Calculations on CHCCHCO adsorbed on Al/Ru-terminated RuAl(110) with optB88-vdW//rev-vdW-DF2 (remark: the same calculation in rev-vdW-DF2 missed its lab check on binding energies) yield a harmonic free energy of adsorption at 10 Pa (200 °C) of -2.56 eV, a harmonic free energy of adsorption at 10 Pa (300 °C) of -2.24 eV and a harmonic free energy of adsorption at 10 Pa (400 °C) of -1.92 eV.

With rev-vdW-DF2, we obtain for CH2CCHCCH on Al/Cu-terminated η2-CuAl(001) (axis setting b < c < a) (remark: this method missed its lab check on binding energies) a harmonic free energy of adsorption at 10 Pa (200 °C) of -1.55 eV, a harmonic free energy of adsorption at 10 Pa (300 °C) of -1.23 eV and a harmonic free energy of adsorption at 10 Pa (400 °C) of -0.91 eV.

Calculations on Al(N(CH3)2)3 adsorbed on Al-terminated D023-ZrAl3(110) with rev-vdW-DF2 (remark: this method missed its lab check on binding energies) yield a harmonic free energy of adsorption at 10 Pa (200 °C) of -1.33 eV, a harmonic free energy of adsorption at 10 Pa (300 °C) of -1.01 eV and a harmonic free energy of adsorption at 10 Pa (400 °C) of -0.70 eV.

Calculations on Al(CH3)Cl2/Rh(100) with optB88-vdW//rev-vdW-DF2 (remark: the same calculation in rev-vdW-DF2 missed its lab check on binding energies; some starts fell apart, so it may be short-lived) yield a harmonic free energy of adsorption at 10 Pa (200 °C) of -1.01 eV, a harmonic free energy of adsorption at 10 Pa (300 °C) of -0.75 eV and a harmonic free energy of adsorption at 10 Pa (400 °C) of -0.49 eV.

Calculations on Hf(CH3)2Cp2 adsorbed on Si-terminated HfSi(210) (axes b < c < a) with optB88-vdW//rev-vdW-DF2 (remark: the same calculation in rev-vdW-DF2 missed its lab check on binding energies) yield a harmonic free energy of adsorption at 10 Pa (200 °C) of 0.05 eV, a harmonic free energy of adsorption at 10 Pa (300 °C) of 0.33 eV and a harmonic free energy of adsorption at 10 Pa (400 °C) of 0.62 eV.

With rev-vdW-DF2, we obtain for CH3N(CH3)CH2CHCH2 adsorbed on Al/Cu-terminated θ-CuAl2(101) (remark: this method missed its lab check on binding energies) a harmonic free energy of adsorption at 10 Pa (200 °C) of 0.00 eV, a harmonic free energy of adsorption at 10 Pa (300 °C) of 0.30 eV and a harmonic free energy of adsorption at 10 Pa (400 °C) of 0.60 eV.

Calculations on Al(CH3)2Cl adspecies on the Al termination of NiAl(100) with rev-vdW-DF2 (remark: this method missed its lab check on binding energies) yield a harmonic free energy of adsorption at 10 Pa (200 °C) of -0.61 eV, a harmonic free energy of adsorption at 10 Pa (300 °C) of -0.34 eV and a harmonic free energy of adsorption at 10 Pa (400 °C) of -0.06 eV.

Calculations on SiCl3I/MoSi2(110) (tetragonal phase, Mo/Si-terminated) with r²SCAN+rVV10//rev-vdW-DF2 (remark: the same calculation in rev-vdW-DF2 missed its lab check on binding energies) yield a harmonic free energy of adsorption at 10 Pa (200 °C) of -0.85 eV, a harmonic free energy of adsorption at 10 Pa (300 °C) of -0.59 eV and a harmonic free energy of adsorption at 10 Pa (400 °C) of -0.34 eV.

Calculations on SiF3I adsorbed on Si-terminated Mo5Si3(110) with optB88-vdW//rev-vdW-DF2 (remark: the same calculation in rev-vdW-DF2 missed its lab check on binding energies) yield a harmonic free energy of adsorption at 10 Pa (200 °C) of 0.81 eV, a harmonic free energy of adsorption at 10 Pa (300 °C) of 1.05 eV and a harmonic free energy of adsorption at 10 Pa (400 °C) of 1.29 eV.

Calculations on CH3CHNCH3 on Co/Si-terminated CoSi2(110) with optB88-vdW//rev-vdW-DF2 (remark: the same calculation in rev-vdW-DF2 missed its lab check on binding energies) yield a harmonic free energy of adsorption at 10 Pa (200 °C) of -0.36 eV, a harmonic free energy of adsorption at 10 Pa (300 °C) of -0.08 eV and a harmonic free energy of adsorption at 10 Pa (400 °C) of 0.19 eV.

With rev-vdW-DF2, we obtain for CH3CHNCH3* on NiSi(010) (Ni/Si termination, cell with b < a < c) (remark: this method missed its lab check on binding energies) a harmonic free energy of adsorption at 10 Pa (200 °C) of -0.78 eV, a harmonic free energy of adsorption at 10 Pa (300 °C) of -0.49 eV and a harmonic free energy of adsorption at 10 Pa (400 °C) of -0.20 eV.